First-principles data

MgTiIrGa [F-43m], -1% uniaxial strain along [111] by DD-r2SCANH → calculated E_g 1.46 eV
Ga5P2As2Sb [I-4m2] by SOGGA → calculated E_g 0.50 eV
In4Al2P3Sb3 [P3m1], +0.8% uniaxial strain along [11-20] by DFT-LDA → calculated E_g 0.00 eV
HfZr2Se3S3 [P1] by HSE06+D3 → calculated E_g 1.41 eV
Ge2N2O [Cmc2_1], +3% uniaxial strain along [010] by revPBE0 → calculated E_g 5.19 eV
YRuZn2 [I4/mmm] by hybrid DFT (HSE06) → calculated E_g 0.00 eV
TaN [P-62m] by r2SCAN+D3(BJ) → calculated E_g 0.00 eV; vs measured: band gap = 0 eV (ε, hexagonal, a metal, no gap)
ZrRhPtAu [Pmmm] by SCAN+rVV10 → calculated E_g 0.00 eV
RbKMgH4 [I4mm], at 5 GPa by r2SCAN+D3(BJ) → calculated E_g 4.25 eV
Sc2RhPd [P4/mmm] by DFT-LDA → calculated E_g 0.00 eV
Cu3Te2 [P4mm] by optB88-vdW → calculated E_g 0.00 eV
hexagonal magnesium boron nitride, -1.5% biaxial strain in the (0001) plane by r2SCANh → calculated E_g 2.69 eV
B3N2P [Imm2], +3.6% biaxial strain in the (100) plane, other dimensions held by AM05 → calculated E_g 0.26 eV
SiGe5N8 [Cc] by DD-PBE0 → calculated E_g 4.75 eV
scheelite-type zirconium germanate by hybrid DFT (HSE06) → calculated E_g 5.83 eV
CaTlInBr2Cl2 [Cm] by GW (G0W0@HSE06) → calculated E_g 4.64 eV
Fr2Cs3RbH6 [Cm] by DFT (r2SCAN) → calculated E_g 2.57 eV
Ag2SnS2Te [Imm2] by hybrid DFT (HSE06) → calculated E_g 0.93 eV
Ta2CdCl6 [C2/m], on the lattice of V2CdCl6 by HISS → calculated E_g 0.00 eV
Pd6Au2CdAg3 [I4mm] by r2SCAN+rVV10 → calculated E_g 0.00 eV
In3GaP2Sb2 [Cm], at 2 GPa by DFT (PBEsol) → calculated E_g 0.00 eV
lithium niobate-type magnesium titanate, -1% uniaxial strain along [0001] by SCAN → calculated E_g 3.86 eV; vs measured: unstrained MgTiO3 (R-3): band gap = 3.7 eV (298 K)
orthorhombic lanthanum indate [Pnma], -2.25% uniaxial strain along [100], other dimensions held by r2SCAN0 → calculated E_g 5.81 eV
B20 cobalt monosilicide, +2.4% uniaxial strain along [110] by DFT-LDA → calculated E_g 0.00 eV